First-principles data

With RPA@r2SCAN, we obtain for SnZrBa₂O₆ (space group Fm3̄m) (remark: doubtful: the cell and its end members may not have kept one structure) a mixing enthalpy with respect to Pm3̄m BaSnO₃ and Pm3̄m BaZrO₃ of -28.17 meV/atom.